Calculated properties

Q: What does transition-state theory on rev-vdW-DF2//r²SCAN+rVV10 give for the reaction MoO2Cl2 → MoO2Cl2* (between the inhibitors) at a full inhibitor layer of butanethiol (bound by BuSH → C4H9S* + ½ H2; 5.7 per nm²), less one molecule per cell, on clean (0001) surface of ruthenium (1.57 nm² slab cell, gas phase at 10 Pa) (remark: not checked against measurements; from a constrained structure, not a true saddle; the top may be a constrained point on the way into the layer; with estimated vibrations)?
A: The log10 of the reverse rate constant in s⁻¹ (400 °C) is -3.9 and the log10 of the reaction probability per collision (400 °C) is -3.3.

Task: estimate the HSE06 at r²SCAN's lattice result for the N_i–Ge_Si pair in diamond cubic silicon in No. 227 (charge state 0, Cs symmetry) (remark: further local modes may be missing).
Answer: mean distance from N to 3 Si neighbours (for the defect's N, 64-site cell, one k-point) 1.748 Å

Task: estimate the HSE06 result for interstitial O in amorphous InGaZnO4 (cooled at 270 K/ps) (at a site where it rests at charge 0 as a peroxide ion, with O bonded to Zn at 2.00 Å, In at 2.07 Å, Ga at 2.30 Å, and O bonded to Ga at 1.95 Å, In at 2.31 Å, In at 2.56 Å, Fermi level at the conduction band minimum, against ½O2) (remark: a learned potential made the glass; not checked against measurements, and a related check on crystals missed; a single hole may be bound too weakly; one site in one model).
Answer: formation energy (charge -1) 0.40 eV

Task: estimate the PBE0-D3(BJ) result for the gas-phase reaction InMe2(dmp) + HF → InMe2F + NMe2Pr (dmp: 3-dimethylaminopropyl).
Answer: magnitude of the transition state's imaginary frequency 866 cm-1, F-H distance in the transition state (breaking bond) 1.143 Å, In-C distance in the transition state (breaking bond) 2.501 Å, C-H distance in the transition state (forming bond) 1.418 Å and In-F distance in the transition state (forming bond) 2.343 Å

Q: What does r2SCAN give for an O atom (bonded to 3 Ga; 2.92 Å from the defect) at interstitial H (charge -1; as H on metal; nearest metals Ga at 1.7 Å, Ga at 1.8 Å, Ga at 2.6 Å, Ga at 3.2 Å and Ga at 3.4 Å) in amorphous form of Ga2O3 (remark: such values missed their lab check; a learned potential made the glass; usually not the lowest form at this charge)?
A: The quadrupole coupling C_Q of ¹⁷O is 6.51 MHz and the field-gradient asymmetry η is 0.26.

Task: estimate the LAK on r²SCAN geometries result for an O atom (bonded to 2 Ga and 1 Zn; 2.78 Å from the defect) at an O vacancy (charge 0; the missing O was bonded to 2 Ga and 1 Zn; nearest metals Ga at 1.5 Å, Ga at 1.7 Å, Zn at 2.2 Å, Ga at 3.2 Å and Ga at 3.3 Å) in a-GaZnO (Ga:Zn = 2:1) (remark: such values missed their lab check; a learned potential made the glass).
Answer: quadrupole coupling C_Q of ¹⁷O 3.70 MHz

Task: estimate the r2SCAN result for the Ti-C pair (Ti on Ir's site and interstitial C) in iridium in No. 225 (cell with 108 lattice sites, defect–defect distance 3.39 Å, 3 bridging host atoms, C 6-fold coordinated to Ir).
Answer: shortest C-Ir distance 2.03 Å

Q: What does CCSD(T)//ωB97X-D3(BJ) give for the gas-phase EI fragmentation pathway SiClBrI2 + e⁻ → SiClI2 + Br⁺ + 2e⁻ (remark: not checked against measurements)?
A: The thermochemical threshold energy at 0 K is 15.33 eV.

Q: What does HSE06 give for the tetragonal polymorph (P42/nmc) of ZrO2 alloyed with silicon on 12.5% of the metal sites with the solute atoms clustered next to one another (supercell of Zr28Si4O64, σij = 0 for all components) (remark: not checked against measurements; the tetragonal cell is distorted, and is tetragonal only on average)?
A: The mean optical permittivity is 4.53.

Q: What does DD-PBE0 on HSE06 geometries give for Fe_Zr in monoclinic zirconia (+2 charge state, S = 3, near-C1 symmetry)?
A: The net spin on all the Fe atoms is 3.54 electrons, the net spin on all the O atoms is 2.50 electrons and the net spin on all the Zr atoms is -0.03 electrons.

Q: What does ωB97X-D3(BJ) give for gaseous InMe2I (name: iododimethylindium)?
A: The zero-point energy is 1.964 eV.

Q: What does r2SCAN give for an N vacancy near the interface of pseudomorphic Al0.25Ga0.75N on GaN(0001) (1.0 Å into the Al0.25Ga0.75N from interface 1, the Ga face, (0001), of GaN against Al0.25Ga0.75N, total charge +2, reaction: H in the N vacancy → the vacancy + H on a nearby anion) (remark: one path at one site in one model; the products have a lower arrangement; not checked against measurements)?
A: The reverse barrier is 0.75 eV and the reaction energy (final less initial state) is 1.54 eV.

Task: estimate the harmonic transition-state theory on r²SCAN+rVV10//rev-vdW-DF2 result for the reaction SiH4* + Cl* → SiH3* + HCl* on Ni/Si-terminated NiSi(010) (axes b < a < c) (remark: the same calculation in rev-vdW-DF2 missed its lab check on barriers).
Answer: log10 of the forward rate constant in s⁻¹ (200 °C, per site at unit coverages) -0.9, log10 of the forward rate constant in s⁻¹ (300 °C, per site at unit coverages) 1.6 and log10 of the forward rate constant in s⁻¹ (400 °C, per site at unit coverages) 3.4

Task: estimate the ωB97M-V//ωB97X-D3(BJ) result for the gas-phase dissociative ionization e⁻ + ZnMe(StBu) → ZnMe⁺ + StBu + 2 e⁻ (remark: not checked against measurements).
Answer: thermochemical threshold energy at 0 K 10.75 eV

Q: What does scalar-relativistic LDA give for the Si–Xe pair (neutral atoms, isolated) (ΔE = E_pair − ΣE_atom, lowest electronic state identified) (remark: not checked against measurements)?
A: The interaction energy (2 Å apart) is 2.929 eV, the interaction energy (2.2 Å apart) is 0.941 eV, the interaction energy (2.4 Å apart) is 0.047 eV, the interaction energy (2.6 Å apart) is -0.315 eV and the interaction energy (2.8 Å apart) is -0.421 eV.

Task: estimate the r2SCAN result for Si_i in 4H-silicon carbide (net magnetization 0 μB (q = +4), 1 μB (q = +3), metastable geometry for q = +3) (remark: one charge is never the lowest (negative U); an unsure charge correction; the carrier changes its orbital on the way; such barriers missed their lab check, and real ones can be far lower).
Answer: classical capture barrier from the configuration-coordinate curves (hole capture at charge +3) 0.49 eV

Task: estimate the HISS result for N on O's site in amorphous In-Ga-Zn oxide (In:Ga:Zn = 1:4:1) (at an O site originally bonded to Ga at 1.81 Å, Ga at 1.93 Å, Ga at 1.94 Å, Fermi level at the conduction band minimum, against ½N2 and ½O2) (remark: a learned potential made the glass; not checked against measurements, and a related check on crystals missed; a single hole may be bound too weakly; one site in one model).
Answer: formation energy (charge 0) 4.78 eV

Q: What does B2GP-PLYP-D3(BJ)//ωB97X-D3(BJ) give for gaseous Mo(PMe3)2 (name: bis(trimethylphosphine)molybdenum) (remark: not checked against measurements; a ground state's spin is unsure; more diffuse functions might bind the anion more; the ion is at best metastable)?
A: The adiabatic electron affinity is -0.11 eV and the anion vertical detachment energy is 0.21 eV.

Task: estimate the ωB97X-D3(BJ) result for the SiH2CH3 + H2O abstraction channel of the gas-phase SiH3CH3 + OH reaction.
Answer: Si-H distance (reacting bond in the first reactant) 1.49 Å, Si-H Mayer bond order (reacting bond in the first reactant) 0.95 and Hirshfeld charge on the Si in the first reactant 0.31 e

Q: What does r2SCAN give for Sn-substituted 3C-SiC (F-43m, 0.926% of the C sublattice, dopant concentration 4.5×10²⁰ cm⁻³) (ordered array of charge-neutral dopants, undoped r2SCAN cell parameters, dopant point group -43m) (remark: not checked against measurements)?
A: The mean nearest-neighbor distance of Sn is 2.283 Å, the displacement of Sn from the lattice site is 0.00 Å and the mean nearest-neighbor distance of the replaced atom in the undoped host is 1.887 Å.

Q: What does LAK on r²SCAN geometries give for an O atom (neighbours Zn at 1.88 Å (which has 3 O), In at 2.13 Å (5 O), In at 2.26 Å (6 O), In at 2.41 Å (5 O); 2.52 Å from the defect) at an O vacancy (charge +1; the missing O was bonded to 2 In and 2 Zn; nearest metals Zn at 1.8 Å, In at 2.1 Å, Zn at 2.2 Å, In at 2.9 Å and Zn at 3.0 Å) in a-InZnO (In:Zn = 1:3) (remark: not checked against measurements; a learned potential made the glass; it may ionize in a larger cell; this form is never the stable one in HSE06)?
A: The isotropic ¹⁷O hyperfine coupling is -51.2 MHz, the principal ¹⁷O hyperfine value (smallest in size) is -41.9 MHz, the principal ¹⁷O hyperfine value (middle in size) is -42.2 MHz and the principal ¹⁷O hyperfine value (largest in size) is -69.6 MHz.

Q: What does scalar-relativistic r²SCAN give for an isolated pair of neutral H and In atoms (lowest electronic state found, relative to the separate atoms) (remark: not checked against measurements)?
A: The interaction energy (0.25 Å apart) is 647.3 eV, the interaction energy (0.3 Å apart) is 440.1 eV, the interaction energy (0.35 Å apart) is 305.4 eV, the interaction energy (0.4 Å apart) is 215.6 eV, the interaction energy (0.45 Å apart) is 155.0 eV and the interaction energy (0.5 Å apart) is 113.6 eV.

Task: estimate the B2GP-PLYP-D3(BJ)//ωB97X-D3(BJ) result for the gas-phase dissociative electron attachment e⁻ + InMe2(OH) → InMe(OH) + CH3⁻ (remark: not checked against measurements).
Answer: thermochemical threshold energy at 0 K 2.61 eV

Q: What does r2SCAN give for Si3N4 in P63/m (β-Si3N4-type structure, in shear on (01-10) along [0001], other stresses relaxed)?
A: The shortest Si-N distance (among the unstrained crystal's neighbours, at the highest stress) is 1.7 Å and the longest Si-N distance (among the unstrained crystal's neighbours, at the highest stress) is 1.81 Å.